First-principles data

Within r2SCAN+rVV10, a single copper adatom on a pseudomorphic nickel monolayer on copper (100) (remark: this method missed its lab check on metal adatoms; the added element's arrangement is assumed) is found to have an E_ads (vs. isolated atom, negative = bound) of -3.697 eV. a silicon adatom on ruthenium (0001) was studied in r2SCAN+rVV10 (remark: not checked against measurements), where its E_ads (vs. isolated atom, negative = bound) equals -5.896 eV.